First-principles data

At the MACE-MPA-0 (machine-learned potential) level, rhombohedral BiScO<sub>3</sub> (space group R3c, No. 161) shows a formation energy of -2.53 eV per atom. At the MACE-MPA-0 (machine-learned potential) level, tetragonal CePdGa<sub>6</sub> (space group P4/mmm, No. 123) shows a formation energy of -0.49 eV per atom. According to PW91, rhombohedral AuNiS<sub>2</sub> (space group R-3m, No. 166) (remark: doubtful: it includes the strain energy of another functional's geometry) has a formation energy of -0.22 eV per atom. According to PBE+D3(BJ), monoclinic Sn<sub>3</sub>S<sub>5</sub>Se (space group Cm, No. 8) has a formation energy of -0.50 eV per atom.